Calculated properties

Crystal; Space group; Case; Theory; Result
O4 Sn1 Ti1; Pnc2, no. 30; -1.6% uniaxial strain along [010]; rigid-ion Morse (force field); "strain energy per atom 2.007 meV/atom; uniaxial stress (tension positive) -3.562 GPa"
Al1 As4 B3; P-43m, no. 215; -1.5% biaxial strain in the (001) plane; RPBE+D3; mean atomic volume 15.9 Å³ per atom